Computed values

compound & space group & theory & mixing energy relative to Ta and Fe in the Im$\bar{3}$m structure [meV atom⁻¹] \\
\hline
Ta3Fe & Fm-3m & EAM (force field) & -272.2 \\